DFT results

* ScAl (space group No. 221), bound He–vacancy pair, with the vacancy on the Al site,, 8 Sc and 6 Al around He, counting the energy to form the vacancy, He dissolved from its own gas, removed Al placed in a pure Al reservoir: r²SCAN (remark: not checked against measurements) solution energy (without zero-point energy) 2.95 eV, solution energy (with zero-point energy) 3.00 eV